Calculated properties

the reaction Ru(C2H5)Cp(CO)2* → Ru(C2H5)(CO)2* + (Cp)* on Ru(0001) precovered with 10.1 O per nm², 1.59 nm² cell; harmonic transition-state theory on optB88-vdW//rev-vdW-DF2 (remark: the same calculation in rev-vdW-DF2 missed its lab check on clean surfaces' barriers; a lower path may have been missed; DFT didn't follow the whole path; may be too fast, as any rise to the separated fragments isn't counted); log10(kf/s⁻¹) at 200 °C -0.5; log10(kf/s⁻¹) at 300 °C 2.3; log10(kf/s⁻¹) at 400 °C 4.2; log10 of the reactive sticking probability at 300 °C, assuming no blocking by the layer -7.5
surface reaction N2(ad) → 2 N(ad) on Ir(211) with coadsorbed NH (9.1 nm⁻²), slab cell with a surface area of 1.09 nm²; harmonic transition-state theory on rev-vdW-DF2 (remark: this method missed its lab check on clean surfaces' barriers; the layer rearranges into a higher form than its reference, and a lower one may exist; the barrier may be too high, as the path starts above the reactants' lowest state); log10(kf/s⁻¹) at 200 °C -14.0; log10(kf/s⁻¹) at 300 °C -9.5; log10(kf/s⁻¹) at 400 °C -6.4
the reaction RhCl(CO)2* → Rh(CO)2* + Cl* on Rh(111) precovered with 11.9 Al per nm², 1.01 nm² cell; harmonic transition-state theory on r2SCAN+rVV10//rev-vdW-DF2 (remark: the same calculation in rev-vdW-DF2 missed its lab check on clean surfaces' barriers; a bond is so stretched that an adsorbate may be little more than its pieces; an adsorbed state may be short-lived; it may split as it lands; the search may have missed a lower arrangement of the layer; the slab's lower magnetic state isn't used; may be too fast, as any rise to the separated fragments isn't counted); log10(kf/s⁻¹) at 200 °C 12.1; log10(kf/s⁻¹) at 300 °C 12.2; log10(kf/s⁻¹) at 400 °C 12.3